Simulation summary

Na2InH5 (#123) by HSE06 hybrid DFT → density ρ 2.307 g/cm^3, mean nearest-neighbour distance 2.117 angstrom, a 5.653 angstrom, c-axis length 3.736 angstrom, ⟨d⟩ from the In site to its 6 NNs 1.911 angstrom
ordered In0.75Al0.25Sb (#166) by r2SCAN meta-GGA → density ρ 6.586 g/cm^3, mean nearest-neighbour distance 2.972 angstrom, a 4.254 angstrom, c-axis length 41.43 angstrom, ⟨d⟩ from the Sb site to its 6 NNs 3.004 angstrom
TaTi2O6 (#163) by r2SCAN meta-GGA → density ρ 6.360 g/cm^3, mean nearest-neighbour distance 1.996 angstrom, a 5.060 angstrom, c-axis length 8.777 angstrom
Cd4PbTe5 (#166) by r2SCAN meta-GGA → density ρ 7.332 g/cm^3, mean nearest-neighbour distance 3.060 angstrom, a 4.357 angstrom, c-axis length 53.52 angstrom, ⟨d⟩ from the Pb site to its 6 NNs 3.216 angstrom
UNi4Zn (#216), biaxially strained by +2.4% in the (001) plane by r2SCAN meta-GGA → density ρ 11.19 g/cm^3, mean nearest-neighbour distance 2.502 angstrom, minimum first-shell coordination distance d_min of Ni 2.370 angstrom, maximum distance from Ni to its first-shell neighbors 2.477 angstrom, lattice strain Δd/d0 of the (001) planes -2.683 %
K2SiS3 (#12) by HSE06 hybrid DFT → density ρ 2.004 g/cm^3, mean nearest-neighbour distance 2.469 angstrom, a 13.12 angstrom, length of lattice vector b 6.705 angstrom, c-axis length 9.392 angstrom, lattice angle β of the conventional cell 125.7 deg
Ga2AlB2As5 (R3m), R3m order with 30% unlike pairs by HSE06 hybrid DFT → density ρ 4.909 g/cm^3, mean nearest-neighbour distance 2.237 angstrom, a 3.758 angstrom, c-axis length 93.37 angstrom
Nb2Fe3Mo (#166) by r2SCAN meta-GGA → density ρ 9.132 g/cm^3, mean nearest-neighbour distance 2.528 angstrom, a 4.956 angstrom, c-axis length 11.53 angstrom, ⟨d⟩ from the Fe site to its 6 NNs 2.450 angstrom
Ni3N2 (R-3c) by r2SCAN meta-GGA → density ρ 7.287 g/cm^3, mean nearest-neighbour distance 1.951 angstrom, a 5.009 angstrom, c-axis length 12.84 angstrom, ⟨d⟩ from the Ni site to its 4 NNs 1.973 angstrom; vs lab value: Ni3N2 (phase not stated): density 7.52 g/cm³
CoPt2Cu (#123) by DFT (PBEsol) → density ρ 16.25 g/cm^3, mean nearest-neighbour distance 2.609 angstrom, a 2.699 angstrom, c-axis length 7.190 angstrom, ⟨d⟩ from the Cu site to its 12 NNs 2.666 angstrom
TaPt4Ni4 (#139) by DFT (PBEsol) → density ρ 16.53 g/cm^3, mean nearest-neighbour distance 2.600 angstrom, a 7.953 angstrom, c-axis length 3.800 angstrom, ⟨d⟩ from the Ta site to its 12 NNs 2.688 angstrom
CsYbO2 (R-3m) by HSE06 hybrid DFT → density ρ 7.987 g/cm^3, mean nearest-neighbour distance 2.468 angstrom, a 3.455 angstrom, c-axis length 20.40 angstrom, ⟨d⟩ from the Cs site to its 6 NNs 3.049 angstrom